Within mBEEF, the point defect Ta_{W} (next to 5 S and 1 Te) in a sheet of ordered WS1.5Te0.5 (sublattice concentration 1/12) (remark: doubtful) is found to have a work function of 6.06 eV.
SrRuIrGa2(100) surface (space group I-4m2) (slab thickness = 8.5 Å) was studied in r²SCAN, where its work function equals 3.89 eV.
Within PBEsol, NpOSe(100) surface (space group P4/nmm) (slab thickness = 9.5 Å) (remark: doubtful) is found to have a work function of 4.56 eV.
Within BEEF-vdW, Ti4AgZn(110) surface (space group P4/mmm) (slab thickness = 8.3 Å) is found to have a work function of 4.25 eV.
Within PBEsol, Y2ScAg(110) surface (space group P4/mmm) (slab thickness = 9.9 Å) is found to have a work function of 3.05 eV.
Within r2SCAN+rVV10+SOC, the (10-10) surface of MgYAl4 (space group P-3m1) (9.5 Å film) is found to have a work function of 3.48 eV.
Sr2Ca4La(11-20) surface (space group P3m1) (slab thickness = 3.9 Å) was studied in r²SCAN, where its work function equals 2.71 eV.
Within WC, Nb4AlB(101) surface (space group P4/mcc) (slab thickness = 7.7 Å) is found to have a work function of 3.52 eV.
Within PBEsol, Sc5Si3(101) surface (space group I4/mcm) (slab thickness = 7.1 Å) is found to have a work function of 3.49 eV.
Within HSE06, Hf3C2N(10-10) surface (space group P-3m1) (slab thickness = 8.4 Å) is found to have a work function of 4.57 eV.
Y2SnN(10-10) surface (space group P6_3/mmc) (slab thickness = 15.1 Å) was studied in LDA, where its work function equals 3.40 eV.
Within PBEsol, the (110) surface of TaRhAl2 (space group P4/mmm) (4.1 Å film) is found to have a work function of 4.37 eV.
Within HSE06, V4Mo5(110) surface (space group I4/mmm) (slab thickness = 6.5 Å) is found to have a work function of 4.79 eV.
The (11-20) surface of CaMgAu2 (space group R-3m) (9.3 Å film) was studied in HSE06, where its work function equals 3.66 eV.
Within PBEsol, In5GaAs2Sb4(100) surface (space group C2) (slab thickness = 20.1 Å) is found to have a work function of 4.52 eV.
The (11-20) surface of Sc4Zn3Al (space group R-3m) (7.0 Å film) was studied in HSE06, where its work function equals 4.01 eV.